According to r²SCAN, substitutional copper on the palladium site in Pd1 Ti3 (Pm-3n, no. 223) (1 out of 8) has a lattice parameter a of 5.033 angstrom, a mean dopant-site bond length (CN = 12) of 2.801 angstrom and a lattice volume change on a per-atom basis of -0.464 %.

According to vdW-DF-cx, the (100) surface plane of Ir1 Zn8 (I4/mmm, no. 139) (16.3 Å slab) has an electronic density of states near the Fermi level (within about 0.2 eV) of 0.325 states/eV per atom.